First-principles data

formula  space group  theory  result
NiMnS$_{3}$  R-3, rhombohedral  DFT-r2SCAN  main component V$_{zz}$ of the EFG tensor at Ni 0.88 ×10²¹ V/m²; Ni-site field-gradient asymmetry parameter 0.00; unsigned quadrupole coupling constant (QCC) of Ni 3.45 MHz; highest pure quadrupole resonance frequency of nickel 1.72 MHz; main component V$_{zz}$ of the EFG tensor at Mn 0.59 ×10²¹ V/m²; Mn-site field-gradient asymmetry parameter 0.00
K$_{2}$Zr$_{7}$Cl$_{18}$  P-1, triclinic  r2SCAN+rVV10  main component V$_{zz}$ of the EFG tensor at K -0.33 ×10²¹ V/m²; K-site field-gradient asymmetry parameter 0.37; unsigned quadrupole coupling constant (QCC) of K 0.488 MHz; highest pure quadrupole resonance frequency of potassium 0.249 MHz
YMg$_{3}$Ag$_{2}$  P6/mmm, hexagonal  DFT-r2SCAN  main component V$_{zz}$ of the EFG tensor at Ag -2.90 ×10²¹ V/m²; Ag-site field-gradient asymmetry parameter 0.00
K$_{2}$CdPb  Cmcm, orthorhombic  DFT-r2SCAN  main component V$_{zz}$ of the EFG tensor at Pb -14.8 ×10²¹ V/m²; Pb-site field-gradient asymmetry parameter 1
Ag$_{4}$MgPd$_{3}$O$_{8}$  C2/m, monoclinic  DFT-r2SCAN  main component V$_{zz}$ of the EFG tensor at Mg 1.14 ×10²¹ V/m²; Mg-site field-gradient asymmetry parameter 0.01; unsigned quadrupole coupling constant (QCC) of Mg 5.47 MHz; highest pure quadrupole resonance frequency of magnesium 1.64 MHz
LaYRu$_{2}$Ga$_{2}$  P-3m1, trigonal  DFT-r2SCAN  main component V$_{zz}$ of the EFG tensor at Ru 7.76 ×10²¹ V/m²; Ru-site field-gradient asymmetry parameter 0.00; unsigned quadrupole coupling constant (QCC) of Ru 86.3 MHz; highest pure quadrupole resonance frequency of ruthenium 25.9 MHz; main component V$_{zz}$ of the EFG tensor at Ga 13.9 ×10²¹ V/m²; Ga-site field-gradient asymmetry parameter 0.00
BaAg$_{2}$SbCl$_{8}$  P-1, triclinic  r2SCAN+rVV10  main component V$_{zz}$ of the EFG tensor at Ag -5.67 ×10²¹ V/m²; Ag-site field-gradient asymmetry parameter 0.78; main component V$_{zz}$ of the EFG tensor at Ba -11.3 ×10²¹ V/m²; Ba-site field-gradient asymmetry parameter 0.77; unsigned quadrupole coupling constant (QCC) of Ba 64.7 MHz; highest pure quadrupole resonance frequency of barium 35.4 MHz
MgW$_{2}$O$_{6}$  Pmn2$_{1}$, orthorhombic  r2SCAN+U  main component V$_{zz}$ of the EFG tensor at Mg 1.31 ×10²¹ V/m²; Mg-site field-gradient asymmetry parameter 0.49; unsigned quadrupole coupling constant (QCC) of Mg 6.29 MHz; highest pure quadrupole resonance frequency of magnesium 1.81 MHz; main component V$_{zz}$ of the EFG tensor at W -14.9 ×10²¹ V/m²; W-site field-gradient asymmetry parameter 0.68
Ba3Zr2S7  P42/mnm  r2SCAN+rVV10  main component V$_{zz}$ of the EFG tensor at Zr -2.55 ×10²¹ V/m²; Zr-site field-gradient asymmetry parameter 0.50; unsigned quadrupole coupling constant (QCC) of Zr 10.8 MHz; highest pure quadrupole resonance frequency of zirconium 3.11 MHz
SrYGa$_{3}$O$_{7}$  Cmm2, orthorhombic  DFT-r2SCAN  main component V$_{zz}$ of the EFG tensor at Sr -8.89 ×10²¹ V/m²; Sr-site field-gradient asymmetry parameter 0.65; unsigned quadrupole coupling constant (QCC) of Sr 65.5 MHz; highest pure quadrupole resonance frequency of strontium 10.5 MHz; main component V$_{zz}$ of the EFG tensor at Y -12.7 ×10²¹ V/m²; Y-site field-gradient asymmetry parameter 0.25
SrCaCu$_{2}$Zn$_{2}$  P-3m1, trigonal  DFT-r2SCAN  main component V$_{zz}$ of the EFG tensor at Zn 6.28 ×10²¹ V/m²; Zn-site field-gradient asymmetry parameter 0.00; unsigned quadrupole coupling constant (QCC) of Zn 18.5 MHz; highest pure quadrupole resonance frequency of zinc 5.56 MHz
Sr$_{2}$BiGaO$_{5}$  Cmc2$_{1}$, orthorhombic  DFT-r2SCAN  main component V$_{zz}$ of the EFG tensor at Bi -13.9 ×10²¹ V/m²; Bi-site field-gradient asymmetry parameter 0.40; unsigned quadrupole coupling constant (QCC) of Bi 142 MHz; highest pure quadrupole resonance frequency of bismuth 23.3 MHz; main component V$_{zz}$ of the EFG tensor at Ga 2.92 ×10²¹ V/m²; Ga-site field-gradient asymmetry parameter 0.22
FeGe  Pnma  DFT-r2SCAN  main component V$_{zz}$ of the EFG tensor at Fe -2.38 ×10²¹ V/m²; Fe-site field-gradient asymmetry parameter 0.42; main component V$_{zz}$ of the EFG tensor at Ge -8.67 ×10²¹ V/m²; Ge-site field-gradient asymmetry parameter 0.11; unsigned quadrupole coupling constant (QCC) of Ge 41.1 MHz; highest pure quadrupole resonance frequency of germanium 6.84 MHz
Ba$_{2}$MgCu$_{2}$  R-3m, rhombohedral  r2SCAN+rVV10  main component V$_{zz}$ of the EFG tensor at Ba -0.72 ×10²¹ V/m²; Ba-site field-gradient asymmetry parameter 0.00; unsigned quadrupole coupling constant (QCC) of Ba 4.12 MHz; highest pure quadrupole resonance frequency of barium 2.06 MHz; main component V$_{zz}$ of the EFG tensor at Mg 2.47 ×10²¹ V/m²; Mg-site field-gradient asymmetry parameter 0.00
Zr$_{3}$Cu$_{2}$Zn$_{4}$  Cccm, orthorhombic  DFT-r2SCAN  main component V$_{zz}$ of the EFG tensor at Cu 5.00 ×10²¹ V/m²; Cu-site field-gradient asymmetry parameter 0.26; unsigned quadrupole coupling constant (QCC) of Cu 26.6 MHz; highest pure quadrupole resonance frequency of copper 13.5 MHz
Li$_{5}$ThP$_{3}$  Cmcm, orthorhombic  DFT-r2SCAN  main component V$_{zz}$ of the EFG tensor at Th -38.9 ×10²¹ V/m²; Th-site field-gradient asymmetry parameter 0.63; unsigned quadrupole coupling constant (QCC) of Th 2923 MHz; highest pure quadrupole resonance frequency of thorium 822 MHz
Rb2ZrBr4F2  C2/m  r2SCAN+rVV10  main component V$_{zz}$ of the EFG tensor at Rb 1.12 ×10²¹ V/m²; Rb-site field-gradient asymmetry parameter 0.36; unsigned quadrupole coupling constant (QCC) of Rb 3.61 MHz; highest pure quadrupole resonance frequency of rubidium 1.84 MHz; main component V$_{zz}$ of the EFG tensor at Zr -18.5 ×10²¹ V/m²; Zr-site field-gradient asymmetry parameter 0.03
Fr2Li2P2Se6  C2/m  r2SCAN+rVV10  main component V$_{zz}$ of the EFG tensor at P 0.34 ×10²¹ V/m²; P-site field-gradient asymmetry parameter 0.21
Ca$_{4}$ZnIn$_{2}$  R-3m, rhombohedral  DFT-r2SCAN  main component V$_{zz}$ of the EFG tensor at Zn 0.36 ×10²¹ V/m²; Zn-site field-gradient asymmetry parameter 0.00; unsigned quadrupole coupling constant (QCC) of Zn 1.08 MHz; highest pure quadrupole resonance frequency of zinc 0.323 MHz; main component V$_{zz}$ of the EFG tensor at In -1.66 ×10²¹ V/m²; In-site field-gradient asymmetry parameter 0.00
K$_{3}$InI$_{4}$  Cmmm, orthorhombic  r2SCAN+rVV10  main component V$_{zz}$ of the EFG tensor at In -0.11 ×10²¹ V/m²; In-site field-gradient asymmetry parameter 0.30; unsigned quadrupole coupling constant (QCC) of In 2.05 MHz; highest pure quadrupole resonance frequency of indium 0.338 MHz
FrK$_{2}$PdF$_{5}$  P4/mbm, tetragonal  DFT-r2SCAN  main component V$_{zz}$ of the EFG tensor at Fr -21.6 ×10²¹ V/m²; Fr-site field-gradient asymmetry parameter 0.00; main component V$_{zz}$ of the EFG tensor at K -1.89 ×10²¹ V/m²; K-site field-gradient asymmetry parameter 0.92; unsigned quadrupole coupling constant (QCC) of K 2.75 MHz; highest pure quadrupole resonance frequency of potassium 1.56 MHz
Mn$_{23}$C$_{6}$  Fm-3m, cubic  DFT-r2SCAN  main component V$_{zz}$ of the EFG tensor at C 0.65 ×10²¹ V/m²; C-site field-gradient asymmetry parameter 0.93
Rb2AlBS4  Fddd  r2SCAN+rVV10  main component V$_{zz}$ of the EFG tensor at Rb 5.07 ×10²¹ V/m²; Rb-site field-gradient asymmetry parameter 0.44; unsigned quadrupole coupling constant (QCC) of Rb 16.4 MHz; highest pure quadrupole resonance frequency of rubidium 8.45 MHz; main component V$_{zz}$ of the EFG tensor at Al -0.84 ×10²¹ V/m²; Al-site field-gradient asymmetry parameter 0.27
spinel Tm$_{2}$MgSe$_{4}$  -  r2SCAN+rVV10  main component V$_{zz}$ of the EFG tensor at Mg 0.00 ×10²¹ V/m²; main component V$_{zz}$ of the EFG tensor at Se 6.20 ×10²¹ V/m²; Se-site field-gradient asymmetry parameter 0.00
Cs3La2BiTe6  C2/m  r2SCAN+rVV10  main component V$_{zz}$ of the EFG tensor at La 2.81 ×10²¹ V/m²; La-site field-gradient asymmetry parameter 0.04; unsigned quadrupole coupling constant (QCC) of La 14.0 MHz; highest pure quadrupole resonance frequency of lanthanum 2.99 MHz; main component V$_{zz}$ of the EFG tensor at Bi -8.08 ×10²¹ V/m²; Bi-site field-gradient asymmetry parameter 0.05
ZrAuZn11  C2/m  DFT-r2SCAN  main component V$_{zz}$ of the EFG tensor at Zr -1.13 ×10²¹ V/m²; Zr-site field-gradient asymmetry parameter 0.64; unsigned quadrupole coupling constant (QCC) of Zr 4.83 MHz; highest pure quadrupole resonance frequency of zirconium 1.36 MHz
SrBi$_{4}$S$_{7}$  Cm, monoclinic  r2SCAN+rVV10  main component V$_{zz}$ of the EFG tensor at Sr -4.28 ×10²¹ V/m²; Sr-site field-gradient asymmetry parameter 0.38; unsigned quadrupole coupling constant (QCC) of Sr 31.6 MHz; highest pure quadrupole resonance frequency of strontium 5.20 MHz
HfCuGe  Pnma, orthorhombic  DFT-r2SCAN  main component V$_{zz}$ of the EFG tensor at Hf -9.79 ×10²¹ V/m²; Hf-site field-gradient asymmetry parameter 0.56; unsigned quadrupole coupling constant (QCC) of Hf 798 MHz; highest pure quadrupole resonance frequency of hafnium 165 MHz; main component V$_{zz}$ of the EFG tensor at Cu 1.50 ×10²¹ V/m²; Cu-site field-gradient asymmetry parameter 0.66
Au$_{3}$GaSn  C2/m, monoclinic  DFT-r2SCAN  main component V$_{zz}$ of the EFG tensor at Ga 5.04 ×10²¹ V/m²; Ga-site field-gradient asymmetry parameter 0.77; unsigned quadrupole coupling constant (QCC) of Ga 20.8 MHz; highest pure quadrupole resonance frequency of gallium 11.4 MHz; main component V$_{zz}$ of the EFG tensor at Sn -8.73 ×10²¹ V/m²; Sn-site field-gradient asymmetry parameter 0.42
Sc$_{4}$SnBiN$_{2}$  P-6m2, hexagonal  DFT-r2SCAN  main component V$_{zz}$ of the EFG tensor at N 0.12 ×10²¹ V/m²; N-site field-gradient asymmetry parameter 0.00; unsigned quadrupole coupling constant (QCC) of N 0.059 MHz; highest pure quadrupole resonance frequency of nitrogen 0.044 MHz
K$_{4}$In$_{2}$Si$_{8}$O$_{21}$  P2$_{1}$/c, monoclinic  DFT-r2SCAN  main component V$_{zz}$ of the EFG tensor at In 11.1 ×10²¹ V/m²; In-site field-gradient asymmetry parameter 0.11; unsigned quadrupole coupling constant (QCC) of In 208 MHz; highest pure quadrupole resonance frequency of indium 34.6 MHz
CaAgSb  P-62m  DFT-r2SCAN  main component V$_{zz}$ of the EFG tensor at Ca 1.07 ×10²¹ V/m²; Ca-site field-gradient asymmetry parameter 0.15; unsigned quadrupole coupling constant (QCC) of Ca 1.05 MHz; highest pure quadrupole resonance frequency of calcium 0.225 MHz; main component V$_{zz}$ of the EFG tensor at Ag 1.75 ×10²¹ V/m²; Ag-site field-gradient asymmetry parameter 0.03